First-principles data

orthorhombic cadmium mercury sulfide CdHg₂S₃ (Cmc2₁) | hybrid DFT (HSE06) | E_f -0.43 eV atom⁻¹
rhombohedral intermetallic Fe₇Pt₆ (R-3m) | DFT (r2SCAN) | DOS near EF (about ±0.4 eV) 0.580 states/eV per atom | spin polarization ratio near the Fermi energy -52.39 % | maximum site-projected spin moment 2.920 μB
tetragonal zirconium tantalum tungsten carbide ZrTa₂WC₄ (I-4m2), (100) face, 6.7 Å slab | DFT (PBEsol) | surface energy σ 1.67 J m-2
tetragonal indium bismuth telluride In₄BiTe₃ (I4/mmm), neutral vacancy on the tellurium sublattice (site 2 of 2), 32 atoms per supercell | DFT (PBEsol) | DOS near EF (about ±0.4 eV) 0.378 states/eV per atom
tetragonal intermetallic Rh₃NiZn₄ (P4/mmm), gold dopant on a rhodium site (8-fold site), 1 of 12 replaced | r²SCAN+SOC | energy of substitution -0.08 eV
trigonal magnesium cadmium zinc sulfide MgCdZn₂S₄ (P3m1) | DFT (r2SCAN) | a 3.935 Å | lattice parameter c 12.96 Å
orthorhombic intermetallic Au₄Zn₃In (Pmma), aluminum dopant on an indium site, 1 of 4 replaced | DFT (PBEsol) | DOS near EF (about ±0.4 eV) 0.245 states/eV per atom
monoclinic Sn₅Si₃Ge₂ (Cm) | hybrid DFT (HSE06) (remark: doubtful: it includes the strain energy of another functional's geometry) | E_f 0.12 eV atom⁻¹
tetragonal intermetallic Pd₁₂AgSn₃ (P4/mmm), bismuth dopant on a tin site (site 1 of 2), 1 of 6 replaced | hybrid DFT (HSE06) | energy of substitution 0.82 eV
orthorhombic intermetallic Ta₆WMo₅ (Immm) | DFT (PBEsol) (remark: without LO-TO splitting) | highest optical phonon frequency at Γ 239 cm⁻¹
trigonal Mg₂SeTe (P3m1), (11-20) face, 6.6 Å slab | DFT (PBEsol) | calculated VBM–CBM gap 2.55 eV
trigonal intermetallic Ta₂Mo (P-3m1), neutral vacancy on the molybdenum sublattice, 36 atoms per supercell | DFT (PBEsol) | DOS near EF (about ±0.4 eV) 1.012 states/eV per atom
CsCdAs (P4/nmm), (100) surface, 11.5 Å film | r²SCAN+rVV10 | conduction band minimum below the vacuum level 2.42 eV
BaZnOS (Pca21), (100) surface, 15.6 Å film | DFT (PBEsol) | conduction band minimum below the vacuum level 2.46 eV
tetragonal intermetallic Zr₂RuZn (P4/mmm), (110) face, 6.9 Å slab | r²SCAN+D3(BJ)-ATM | surface energy σ 2.00 J m-2
Ti3AlC (C2/m), Sb substituting for Ti, 1 in 21 | DFT (r2SCAN) | energy of substitution 4.10 eV
tetragonal intermetallic Pt₄Cu₅ (I4/mmm) | DFT (PBEsol) | E_f -0.08 eV atom⁻¹
orthorhombic calcium zinc germanide Ca₂Zn₃Ge (Pmc2₁), (110) face, 7.6 Å slab | HISS (remark: doubtful: it includes the strain energy of another functional's geometry) | surface energy σ 1.16 J m-2
Na3Ca3AlSb4 (P63mc), Sc substituting for Ca, 1 in 12 | r²SCAN+D3(BJ)-ATM (remark: doubtful) | net magnetic moment of the simulation cell (spin only) 0.500 μB | maximum site-projected spin moment 0.358 μB
tetragonal zirconium molybdenum silicide Zr₂MoSi₂ (P4/mbm), indium dopant on a silicon site, 1 of 12 replaced | MS-B86bl | DOS near EF (about ±0.4 eV) 0.393 states/eV per atom
trigonal titanium tantalum tungsten nitride Ti₂TaW₂N₅ (P3m1) | optPBE-vdW | DOS near EF (about ±0.4 eV) 0.439 states/eV per atom
A15 SnMo₃, bismuth dopant on a tin site, 1 of 8 replaced | DFT (PBEsol) | DOS near EF (about ±0.4 eV) 0.587 states/eV per atom
hexagonal Fe₃Cr₃GeAs₂ (P-62m), (10-10) face, 20.4 Å slab | HISS (remark: doubtful) | WF 4.20 eV
palmierite-type Nb₂Ba₃O₈, sulfur dopant on an oxygen site (5-fold site), 12.5% S substitution | DFT (r2SCAN) | calculated largest energy gap near the Fermi level 4.211 eV | calculated ε(lowest unoccupied) − ε(highest occupied) 4.211 eV